Calculated properties

Ta3PdAg (I4mm) | r2SCAN | G 73.6 GPa | elastic modulus 196 GPa | Poisson's ratio σ 0.33 | mass density 14.7 g/cm³ | B 191 GPa | universal anisotropy 0.73
VMnCAs (P-3m1, No. 164) | r2SCAN | plasma frequency ωp 2.35 eV | r.m.s. Fermi speed 2.68 ×10⁵ m/s | product of electrical resistivity ρ and carrier mean free path λ 25.9 ×10⁻¹⁶ Ω m² | ħω_p,min 2.26 eV | highest plasma frequency ωp in any direction 2.51 eV | figure of merit ρλ along the optimal transport axis 23.5 ×10⁻¹⁶ Ω m²
C7H6ClNO4S (P-1) | r²SCAN+rVV10 | EFG tensor eigenvalue Vzz for N -1.98 ×10²¹ V/m² | asymmetry parameter η of the N EFG tensor 0.23 | N quadrupolar coupling constant CQ (absolute value) 0.979 MHz | maximum nitrogen nuclear quadrupole resonance (NQR) frequency 0.790 MHz | EFG tensor eigenvalue Vzz for S -1.74 ×10²¹ V/m² | asymmetry parameter η of the S EFG tensor 0.38
SrCaLa2Pt (P4/mmm) | r2SCAN | occupation n_5d per La atom 2.3 | barycentre of the filled part of the La 5d band referenced to the Fermi energy -1.56 eV | occupation n_4f per La atom 0.1 | barycentre of the filled part of the La 4f band referenced to the Fermi energy -2.25 eV | occupation n_5d per Pt atom 8.9 | barycentre of the filled part of the Pt 5d band referenced to the Fermi energy -3.97 eV
Y3AsTe3 (P63/m, No. 176) | r²SCAN+rVV10 | ab-plane effective electron mass 6.6 m₀ | conduction-band effective mass along c 0.14 m₀
Hf2AgZn3 (Fmmm, No. 69) | r2SCAN | absorptive part of the interband relative permittivity at 3 eV 11 | absorptive part of the interband relative permittivity at 5 eV 10
La3RuAg (Pnma, No. 62) | r2SCAN | maximum ρλ over the transport axes 38.4 ×10⁻¹⁶ Ω m²
LaHSe (P63/mmc) | r2SCAN | average La Bader charge 1.84 e | average H Bader charge -0.61 e | average Se Bader charge -1.23 e